Calculated properties

triclinic YCuW₂O₈ [P1̄, No. 2], positive charge carriers (holes)
functional: r2SCAN + SOC
remark: The undoped crystal's own electrons and holes change the coefficient by 10 μV/K or more up to 10¹⁸ per cm³ at 900 K, and the second set's often at heavier doping and lower temperature too. Those values hang on the gap, and on giving electrons and holes the same relaxation time. r2SCAN usually makes a gap too narrow. HSE06 gives these bands a gap of 2.35 eV
S at carrier concentration 1e+18 cm⁻³ and T = 300 K: 661 uV/K
S at carrier concentration 1e+19 cm⁻³ and T = 300 K: 464 uV/K
S at carrier concentration 1e+20 cm⁻³ and T = 300 K: 271 uV/K
S at carrier concentration 1e+21 cm⁻³ and T = 300 K: 112 uV/K

rhombohedral ordered CdTe₀.₂₅Se₀.₇₅ [R3m, No. 160]
functional: HSE06 + SOC
undoped electrical conductivity over relaxation time at 600 K: 0.0061 ×10¹⁸ per Ω m s
undoped electrical conductivity over relaxation time at 900 K: 0.077 ×10¹⁸ per Ω m s

monoclinic RhTeCl [C2/m, No. 12]
functional: r2SCAN + SOC
remark: The undoped crystal's own electrons and holes change the coefficient by 10 μV/K or more up to 10¹⁸ per cm³ at 600 K and up to 10¹⁹ at 900 K, and the second set's often at heavier doping and lower temperature too. Those values, of which some even have their sign reversed, hang on the gap, and on giving electrons and holes the same relaxation time. r2SCAN usually makes a gap too narrow. HSE06 gives these bands a gap of 1.63 eV
thermoelectric power of the undoped crystal at 600 K: -397 uV/K
thermoelectric power of the undoped crystal at 900 K: -278 uV/K

monoclinic ZnWO₄ [C2/c, No. 15]
functional: r2SCAN+rVV10
r.m.s. amplitude of vibration of zinc parallel to the a axis at 298 K: 0.079 Å
b-axis RMS displacement of Zn at 298 K: 0.124 Å
u_rms of Zn along c at 298 K: 0.083 Å
r.m.s. amplitude of vibration of tungsten parallel to the a axis at 298 K: 0.070 Å
b-axis RMS displacement of W at 298 K: 0.076 Å
u_rms of W along c at 298 K: 0.064 Å

triclinic SrBi₅O₉ [P1, No. 1]
functional: r2SCAN+rVV10
ΔE_hull: 95 meV/atom
cohesive energy Ec: 4.18 eV/atom
crystallographic density Dx: 8.33 g/cm3
formation energy with SOC: -1.349 eV/atom

rhombohedral TiSb₃S₈ [R3̄m, No. 166]
functional: r2SCAN+rVV10
remark: without LO-TO splitting
ω_max(Γ): 340 cm^-1

rhombohedral Sr₂LaIrO₆ [R3̄, No. 148]
functional: r2SCAN meta-GGA
Ir–O nearest-neighbor distance: 1.97 Å
La–O nearest-neighbor distance: 2.36 Å
Sr–O nearest-neighbor distance: 2.53 Å

monoclinic CuAsO₂ [C2, No. 5]
functional: r2SCAN meta-GGA
band center of the strongest IR absorption: 631 cm^-1
IR intensity of the most intense mode: 582 km/mol
combined IR intensity of all vibrational modes: 2372 km/mol
max. polar LO freq.: 807 cm^-1

rhombohedral MoTeSe [R3m, No. 160]
functional: r2SCAN meta-GGA
remark: signs depend on the cell's orientation
second harmonic generation (SHG) coefficient d33: -112 pm/V
second harmonic generation (SHG) coefficient d22: 12.4 pm/V
second harmonic generation (SHG) coefficient d31: -8.07 pm/V

Sr2YMnS5 [Cmc21]
functional: r2SCAN meta-GGA
vib. free energy (50 K): 32 meV/atom
vib. free energy (100 K): 28 meV/atom
vib. free energy (200 K): 9 meV/atom
vib. free energy (298 K): -21 meV/atom
vib. free energy (600 K): -155 meV/atom
vib. free energy (1000 K): -391 meV/atom

orthorhombic BaMgF₄ [Cmc2₁, No. 36]
functional: r2SCAN meta-GGA
band center of the strongest IR absorption: 260 cm^-1
IR intensity of the most intense mode: 189 km/mol
combined IR intensity of all vibrational modes: 1474 km/mol
max. polar LO freq.: 568 cm^-1

monoclinic YCuSnS₃ [P2₁/m, No. 11]
functional: r2SCAN meta-GGA
static dielectric constant: 21